First-principles data

Task: estimate the r²SCAN result for Li$_{2}$ZrF$_{6}$ (Fddd, orthorhombic).
Answer: volumetric mass density 3.21 g/cm3 and E$_{coh}$ 5.21 eV atom⁻¹

Task: estimate the GGA-PBE result for Y$_{2}$B$_{3}$C$_{5}$ (Amm2, orthorhombic).
Answer: volumetric mass density 4.45 g/cm3, energy relative to competing phases 123 meV per atom, E$_{coh}$ 6.90 eV atom⁻¹ and total DOS at the Fermi energy 0.20 per eV per atom